amorphous SiO2 slab bearing 4.1 OH per square nanometer of surface, band of the antisymmetric deformation of CH3 bonded to O (4 modes per cell) at the reacting site after the step O-H* + SiPh(OMe)3 → O-SiPh(OMe)2* + MeOH, 1.5 nm² surface cell by GGA-PBEsol (remark: such values missed their lab check in r2SCAN+rVV10; one small patch, and a learned potential made the glass; the product may have lower forms) => harmonic wavenumber (intensity-weighted mean) 1426 cm-1
otherwise H-covered Si(001)-2×1, band of the twist of SiH2 bonded to two Si (one mode per cell) at the reacting site before the step Cl* + H* → HCl(g) (with one atom from each of two neighbouring top atoms that aren't dimerised (SiH-Cl and SiH-H); each site atom also has an outer H), 2.4 nm² cell by r²SCAN+rVV10 => harmonic wavenumber 601 cm-1, harmonic wavenumber with D in place of H 426 cm-1
β-Si3N4(0001) functionalized with NH2 at 6.0/nm² and NH at 6.0/nm², band of the N-H stretch of weakly hydrogen-bonded NH bonded to two Si (2 modes per cell) at the reacting site before the step N-H* + MoCl5 → N-MoCl4* + HCl, 1.5 nm² surface cell by rev-vdW-DF2 (remark: such values missed their lab check in r2SCAN+rVV10) => harmonic wavenumber (intensity-weighted mean) 3260 cm-1